Calculated properties

With r2SCAN, we obtain for Se3 Zr2 in C2/c, #15 a Bader volume averaged over Zr sites of 14.2 Å3 and a Bader volume averaged over Se sites of 29.1 Å3.
Calculations on Pd2 Ti2 Zn1 in P4/mbm, #127 with r2SCAN yield a Bader volume averaged over Ti sites of 10.4 Å3, a Bader volume averaged over Pd sites of 20.8 Å3 and a Bader volume averaged over Zn sites of 17.2 Å3.
With r2SCAN+U, we obtain for O9 Sr3 Ta2 Ti1 in C2/m, #12 a Bader volume averaged over Sr sites of 16.4 Å3, a Bader volume averaged over Ti sites of 7.9 Å3, a Bader volume averaged over Ta sites of 9.2 Å3 and a Bader volume averaged over O sites of 13.2 Å3.
Calculations on In2 S2 Se2 Zn1 in P1, #1 with r2SCAN+rVV10 yield a Bader volume averaged over Zn sites of 14.0 Å3, a Bader volume averaged over In sites of 19.7 Å3, a Bader volume averaged over Se sites of 32.3 Å3 and a Bader volume averaged over S sites of 29.3 Å3.
Calculations on Ca3Ag4Au4 in Immm with r2SCAN yield a Bader volume averaged over Ca sites of 14.6 Å3, a Bader volume averaged over Ag sites of 21.5 Å3 and a Bader volume averaged over Au sites of 28.8 Å3.
With r2SCAN, we obtain for Hf3Zr3FeSn2 in P-62m a Bader volume averaged over Hf sites of 19.3 Å3, a Bader volume averaged over Zr sites of 17.3 Å3, a Bader volume averaged over Fe sites of 21.5 Å3 and a Bader volume averaged over Sn sites of 29.2 Å3.
With r2SCAN, we obtain for Ba1 O3 Pd1 in P6_3cm, #185 a Bader volume averaged over Ba sites of 23.7 Å3, a Bader volume averaged over Pd sites of 11.0 Å3 and a Bader volume averaged over O sites of 13.5 Å3.
Calculations on C8H8Br4 in P2_1/c, #14 with r2SCAN+rVV10 yield a Bader volume averaged over C sites of 9.0 Å3, a Bader volume averaged over H sites of 6.2 Å3 and a Bader volume averaged over Br sites of 34.2 Å3.
With r2SCAN+rVV10, we obtain for C11H10F2O2 in P-1 a Bader volume averaged over C sites of 9.1 Å3, a Bader volume averaged over H sites of 6.2 Å3, a Bader volume averaged over O sites of 16.3 Å3 and a Bader volume averaged over F sites of 16.1 Å3.
With r2SCAN, we obtain for In3 La3 Pd2 in C2/m, #12 a Bader volume averaged over La sites of 24.8 Å3, a Bader volume averaged over Pd sites of 23.6 Å3 and a Bader volume averaged over In sites of 30.6 Å3.
With r2SCAN, we obtain for Mn3 Ni1 Zr2 in R-3m, #166 a Bader volume averaged over Zr sites of 15.9 Å3, a Bader volume averaged over Mn sites of 15.7 Å3 and a Bader volume averaged over Ni sites of 16.9 Å3.
With r2SCAN, we obtain for Se8 Sn1 V4 in C2/m, #12 a Bader volume averaged over Sn sites of 21.7 Å3, a Bader volume averaged over V sites of 10.3 Å3 and a Bader volume averaged over Se sites of 29.2 Å3.